First-principles data

When ordered Hg0.5Zn0.5S0.5Se0.5 (P3m1) is calculated with DFT (PBEsol), the shear modulus (VRH average) is 19.91 GPa, the E_VRH is 53.70 GPa, the elastic stiffness coefficient c11 is 79.60 GPa, the elastic stiffness coefficient c12 is 44.56 GPa, the elastic stiffness coefficient c13 is 43.15 GPa and the elastic stiffness coefficient c33 is 118.2 GPa.
We ran r2SCAN meta-GGA on RuAl2 (P4/mmm) and found that its intrinsic resistivity at 300 K is 8.0 μΩ-cm.